Computed values

## C4Nb10P7SnTa2 (space group P-6m2, #187)
DFT (r2SCAN) results
formation energy from the elements: -0.91 eV/atom

## tetragonal NbRu(111) grown on cubic perovskite potassium tantalate (110)
r2SCAN+rVV10 results
shortest interatomic distance across the interface: 2.00 Å
interfacial dipole energy: 0.398 eV

## B1 potassium fluoride (100)/rhombohedral manganese titanate (0001) interface
r2SCAN+rVV10 with HSE06 band edges results
hole barrier from KF into MnTiO3: -3.91 eV
electron barrier from MnTiO3 into KF: 1.13 eV

## H-phase Ti2AlN(10-10)/hexagonal zinc oxide (10-10) interface
r2SCAN+rVV10 with HSE06 band edges results
remark: this method failed a lab check: a barrier's change between two metals on one substrate
n-type SBH: -0.119 eV
p-type SBH: 2.64 eV

## rhombohedral RbErO2(10-14) grown on orthorhombic Gd3NbO7(100)
r2SCAN+rVV10 results
separation work: 1.43 J/m2
shortest interatomic distance across the interface: 2.18 Å
interfacial dipole energy: 0.418 eV

## β-zirconium monosilicide (space group Cmcm, #63)
DFT (r2SCAN) results
formation energy from the elements: -0.98 eV/atom
experiment: ZrSi (FeB type, Pnma): formation enthalpy = -37 kcal/mol (298 K)

## Si0.6875Ge0.3125/Si0.75Ge0.25 on Si(001)
HSE06 + SOC results
electron barrier from Si0.6875Ge0.3125 into Si0.75Ge0.25: -0.0231 eV
hole barrier from Si0.6875Ge0.3125 into Si0.75Ge0.25: 0.0630 eV
calculated band gap Eg of Si0.6875Ge0.3125: 0.896 eV
calculated band gap Eg of Si0.75Ge0.25: 0.935 eV

## hexagonal strontium(10-10)/cubic strontium sulfide (100) interface
r2SCAN+rVV10 with HSE06 band edges results
remark: this method failed a lab check: a barrier's change between two metals on one substrate
n-type SBH: 0.167 eV
p-type SBH: 3.25 eV

## hexagonal silicon nitride (0001) grown on cubic aluminum phosphide (111)A
r2SCAN+rVV10 results
separation work: 2.94 J/m2
shortest interatomic distance across the interface: 1.83 Å
interfacial dipole energy: 1.40 eV

## yttrium/boron arsenide (110) Schottky contact
DFT (r2SCAN) results
γ_int: -2.73 J/m2

## Zr3W2GaC4 (space group P63/mmc), partner: Cu(111)
r2SCAN+rVV10 results
r2SCAN+rVV10 work of adhesion Wad with Cu(111): 4.55 J/m2

## I41/amd HfSiO4(110) on Fm-3m MgO(100)
r2SCAN+rVV10 results
separation work: 0.877 J/m2
shortest interatomic distance across the interface: 2.08 Å
interfacial dipole energy: 1.27 eV

## iridium(111) on a gallium oxide (010) (β-gallia type) substrate
r2SCAN+rVV10 results
remark: this method failed a lab check: a work of adhesion's change between two substrates
ideal work of separation (W_sep): 2.12 J/m2
interfacial work of adhesion (bounded above by 2γ of the metal): 2.12 J/m2
Young contact angle θY: 106 °

## yttrium(0001) on a β-YF3-type yttrium fluoride (010) substrate
r2SCAN+rVV10 results
remark: this method failed a lab check: a work of adhesion's change between two substrates
ideal work of separation (W_sep): 0.900 J/m2
interfacial work of adhesion (bounded above by 2γ of the metal): 0.898 J/m2
Young contact angle θY: 105 °

## zirconia with a Re3Ti overlayer
DFT (r2SCAN) results
remark: a learned potential made the glass; this method failed a lab check: effective work function on HfO₂
Φm,eff: 4.03 eV

## lutetium monosilicide/silicon(001) Schottky contact
DFT (r2SCAN) results
γ_int: 1.15 J/m2

## F-43m BeS(110) on F-43m ZnSe(110)
r2SCAN+rVV10 with HSE06 band edges results
hole barrier from BeS into ZnSe: -1.06 eV
electron barrier from ZnSe into BeS: 0.678 eV

## hexagonal lanthanum(0001) grown on cubic barium fluoride (111)
r2SCAN+rVV10 results
shortest interatomic distance across the interface: 2.55 Å
interfacial dipole energy: 1.74 eV

## V on Si(001)
DFT (r2SCAN) results
γ_int: 0.128 J/m2

## scandium/beryllium telluride (001) Schottky contact
DFT (r2SCAN) results
γ_int: -1.73 J/m2

## R-3m Bi2Te3(0001) on F-43m GaN(110)
r2SCAN+rVV10 results
separation work: 0.360 J/m2
shortest interatomic distance across the interface: 2.95 Å
interfacial dipole energy: -0.367 eV

## (301)-oriented PTi3 surface (space group I-4, #82)
DFT (r2SCAN) results
surface energy σ: 2.22 J/m2

## O8PbSn3 (space group P2/m, #10)
DFT (r2SCAN) results
net spin moment: 0.00 Bohr magnetons per atom

## amorphous ScYO3 on 4H-SiC
dielectric-dependent PBE0 results
remark: a learned potential made the glass
calculated Eg,ins: 5.88 eV